Task: estimate the DFT-r2SCAN result for TiIrO4 (space group Cmmm, no. 65).
Answer: product of resistivity and electron mean free path along the least favourable axis 18.2 ×10⁻¹⁶ Ω m²